an interstitial Tl in p-OSG (SiCOH), CH3/Si = 2/3 (charge 0, mean over cells' lowest sites) was studied in r2SCAN (remark: the glass is a bond-switching model), where its net Bader charge of Tl equals 0.11 e and its net spin moment equals 1 Bohr magnetons.